Computed values

With HSE06 ΔSCF on r²SCAN+rVV10 geometries, we obtain for an N atom (bonded to 2 C and Hf; one of 3 alike) of intact adsorbed Hf(NMe2)4 on amorphous Si3N4 surface with 4.3 NH2 and 4.3 NH groups per nm² (adsorbed at a surface density of 0.86 × 10¹⁴ per cm²) (remark: its lab check passed, but had no case like this; one small patch, and a learned potential made the glass; the surface is metastable, as it has a lower form; a bond of the surface opens) a core-level N 1s binding energy (from the vacuum level of the adsorbate-free surface, calibrated to one measured line) of 402.27 eV and a core-level N 1s binding-energy shift (relative to the substrate's own line) of 1.20 eV. With HSE06 ΔSCF on r²SCAN+rVV10 geometries, we obtain for an N atom (bonded to 2 N) of intact adsorbed benzotriazole on dried amorphous SiO2, with strained, exposed Si and 1.4 free OH per nm² (coverage 0.69 per nm²) (remark: its lab check passed, but had no case like this; one small patch, and a learned potential made the glass; the surface is metastable, as it has a lower form; less sure, as electrons probably drifted into a level that the hole pulls down) a core-level N 1s binding energy (from the vacuum level of the adsorbate-free surface, calibrated to one measured line) of 408.06 eV. Calculations on an N atom (in H5N2, which has no bond to the surface; bonded to 2 H and N; donating an H bond to O) of reacted N2H4 (turned into H5N2 (with H from the slab, with no bond to the surface)) on O/TiN(111) (1 ML in bulk-continuation N sites, 1/3 of the O present as OH) (adsorbed at a surface density of 1.08 × 10¹⁴ per cm²) with PBEsol ΔSCF on r²SCAN+rVV10 geometries (remark: its lab check passed, but had no case like this; an idealized termination; other products may be lower; the hole is probably overscreened in this small cell; a charge-transfer final state, so the main line may lie higher) yield a core-level N 1s binding energy (from the Fermi level, calibrated to one measured line) of 401.31 eV and a core-level N 1s binding-energy shift (relative to the substrate's own line) of 3.88 eV. With PBEsol ΔSCF on r²SCAN+rVV10 geometries, we obtain for an N atom (bonded to 2 C and Ti, and to Ir of the surface; one of 3 alike) of intact adsorbed Ti(NMe2)4 on clean (111) surface of iridium (adsorbed at a surface density of 0.98 × 10¹⁴ per cm²) (remark: its lab check passed, but had no case like this) a core-level N 1s binding energy (from the Fermi level, calibrated to one measured line) of 398.85 eV. With HSE06 ΔSCF on r²SCAN+rVV10 geometries, we obtain for an N atom (in C9H17HfN2O3; bonded to 2 C and Hf, and to Hf of the surface; one of 2 alike) of the adsorbed product of the step O-Hf(C5H5)(NMe2)2* + O3 → O-Hf(C5H5)(NMe2)(NMeCH2-OOOH)* (earlier: HfCp(NMe2)3 binds at O-H and loses NMe2 as HNMe2) on hydroxylated m-HfO2(-111) slab with 2.3 singly coordinated and 2.3 bridge-bonded OH groups per nm² of surface (adsorbed at a surface density of 0.76 × 10¹⁴ per cm²) (remark: its lab check passed, but had no case like this; the product may have lower forms) a core-level N 1s binding energy (from the vacuum level of the adsorbate-free surface, calibrated to one measured line) of 403.27 eV. Calculations on an N atom (in C8H24N4Ta; bonded to 2 C and Ta) of the adsorbed product of the step Ta(NMe2)5 → Ta(NMe2)4* + NMe2* on clean (110) surface of molybdenum (adsorbed at a surface density of 0.89 × 10¹⁴ per cm²) with RPBE ΔSCF on r²SCAN+rVV10 geometries (remark: its lab check passed, but had no case like this; the product may have lower forms; the hole is probably overscreened in this small cell; a charge-transfer final state, so the main line may lie higher) yield a core-level N 1s binding energy (from the Fermi level, calibrated to one measured line) of 398.59 eV. Calculations on a surface N atom (bonded to 3 Al, and to Al of the adsorbate; 1.6 Å below the adsorbate-free surface's top heavy atom) beside the adsorbed product of the step N-H* + N-AlMe2* → (N)2AlMe* + CH4 (earlier: AlMe3 monomer binds at N-H and loses Me as CH4) on AlN(10-10), with one NH2 on each top Al and one H on each top N (coverage 1.08 per nm²) with PBEsol ΔSCF on r²SCAN+rVV10 geometries (remark: its lab check passed, but had no case like this; the product may have lower forms) yield a core-level N 1s binding energy (from the vacuum level of the adsorbate-free surface, calibrated to one measured line) of 401.06 eV and a core-level N 1s binding-energy shift (relative to the substrate's own line) of 0.12 eV. With PBEsol ΔSCF on r²SCAN+rVV10 geometries, we obtain for an N atom (in C2H6N; bonded to 2 C, and to 2 Ru of the surface) of reacted Sn(NMe2)4 (split into C6H18N3Sn (on Ru) and C2H6N (on Ru)) on bare Ru(0001) (coverage 0.99 per nm²) (remark: its lab check passed, but had no case like this; other products may be lower) a core-level N 1s binding energy (from the Fermi level, calibrated to one measured line) of 398.66 eV. With r²SCAN ΔSCF on r²SCAN+rVV10 geometries, we obtain for an N atom (in C9H24N3Zr; bonded to 2 C and Zr) of the adsorbed product of the step O-H* + Zr(NEtMe)4 → O-Zr(NEtMe)3* + HNEtMe on hydroxylated m-ZrO2(-111) at a bridging OH coverage of 4.5 nm⁻² (adsorbed at a surface density of 0.75 × 10¹⁴ per cm²) (remark: its lab check passed, but had no case like this; the product may have lower forms) a core-level N 1s binding energy (from the vacuum level of the adsorbate-free surface, calibrated to one measured line) of 402.08 eV. With PBEsol ΔSCF on r²SCAN+rVV10 geometries, we obtain for an N atom (bonded to 2 C and Si; one of 2 alike) of intact adsorbed SiH(NMe2)3 on amorphous Al2O3 surface at a coverage of 7.2 F atoms per nm² (adsorbed at a surface density of 0.90 × 10¹⁴ per cm²) (remark: its lab check passed, but had no case like this; one small patch, and a learned potential made the glass; the surface is metastable, as it has a lower form) a core-level N 1s binding energy (from the vacuum level of the adsorbate-free surface, calibrated to one measured line) of 405.08 eV. Calculations on a surface N atom (bonded to 3 H and Si; donating an H bond to Cl, donating an H bond to N; level with the adsorbate-free surface's top heavy atom) beside reacted HCl (split into Cl (with no bond to the surface) and H (on N)) on Si(100)-(2×1), with one NH2 and one H on each dimer, and every NH2 on the same side of the row (coverage 0.85 per nm²) with r²SCAN ΔSCF on r²SCAN+rVV10 geometries (remark: other products may be lower) yield a core-level N 1s binding energy (from the vacuum level of the adsorbate-free surface, calibrated to one measured line) of 404.77 eV. With PBEsol ΔSCF on r²SCAN+rVV10 geometries, we obtain for an N atom (bonded to H and 2 C, and to Zn of the surface; donating an H bond to O) of intact adsorbed HNMe2 on bare a-InGaZnO4 surface (adsorbed at a surface density of 0.86 × 10¹⁴ per cm²) (remark: its lab check passed, but had no case like this; one small patch, and a learned potential made the glass) a core-level N 1s binding energy (from the vacuum level of the adsorbate-free surface, calibrated to one measured line) of 406.13 eV. With PBEsol ΔSCF on r²SCAN+rVV10 geometries, we obtain for an N atom (in C8H21N2Si; bonded to H, C and Si) of reacted SiH2(NHtBu)2 (split into C8H21N2Si (on Co and Si) and H (on Co and Si)) on clean CoSi2(111) surface with Si–Co–Si trilayer termination (adsorbed at a surface density of 0.91 × 10¹⁴ per cm²) (remark: its lab check passed, but had no case like this; other products may be lower) a core-level N 1s binding energy (from the Fermi level, calibrated to one measured line) of 397.94 eV. With r²SCAN ΔSCF on r²SCAN+rVV10 geometries, we obtain for an N atom (bonded to 2 C and Si, and to Ti of the surface; one of 2 alike) of intact adsorbed SiH2(NEt2)2 on clean C54 TiSi2(001) surface (adsorbed at a surface density of 0.64 × 10¹⁴ per cm²) (remark: its lab check passed, but had no case like this; the thin slab distorts; the surface is metastable, as it has a lower form; partly dissociated, with a bond stretched by over 18%) a core-level N 1s binding energy (from the Fermi level, calibrated to one measured line) of 398.26 eV. With PBEsol ΔSCF on r²SCAN+rVV10 geometries, we obtain for an N atom (in C6H18N3Sn; bonded to 2 C and Sn, and to Al of the surface) of reacted Sn(NMe2)4 (split into C6H18N3Sn (on Al and Ru) and C2H6N (on Al and Ru)) on bare (110) face of RuAl (adsorbed at a surface density of 1.00 × 10¹⁴ per cm²) (remark: its lab check passed, but had no case like this; other products may be lower) a core-level N 1s binding energy (from the Fermi level, calibrated to one measured line) of 398.15 eV. With r²SCAN ΔSCF on r²SCAN+rVV10 geometries, we obtain for an N atom (bonded to 2 C and In; one of 6 alike) of gaseous tris(N,N'-diisopropylformamidinato)indium (In(iPr-fmd)3) (isolated molecular species) (remark: its lab check passed, but lacked some of these elements) a core-level N 1s binding energy (from the vacuum level, calibrated to one measured line) of 402.72 eV, a core-level N 1s binding-energy shift (relative to N bonded to 3 H in gaseous NH3) of -2.80 eV, an initial-state part of the N 1s shift (relative to N bonded to 3 H in gaseous NH3) of -0.25 eV and a final-state (screening) part of the N 1s shift (relative to N bonded to 3 H in gaseous NH3) of -2.55 eV.